When tetragonal Sr2OTe (P4/nmm) is calculated with r2SCAN, the lowest Γ-point phonon frequency excluding acoustic modes (imaginary reported as negative) is 49.45 cm-1, the ⟨ε∞⟩ is 4.744, the zero-frequency electronic refractive index (directional average) is 2.178 and the signed birefringence (nε − nω) is -0.084.
When rhombohedral RbLaSSe (R3m) (on the lattice of CsLaSSe) is calculated with r2SCAN, the calculated VBM–CBM gap is 2.8 eV.
We ran PET-MAD-S 1.6 (machine-learned potential) on monoclinic In3GaP3As (Pm) and found that its cell volume per atom is 25 A^3/atom.
When rhombohedral ZnBi2SnO6 (R3) is calculated with revPBE0, the calculated VBM–CBM gap is 5.0 eV.